Task: estimate the DFT (PBEsol) result for BaSrSb4 (Pm) (1 + 1 superlattice).
Answer: density of states N(E) averaged over approximately E_F ± 0.4 eV 0.309 states/eV per atom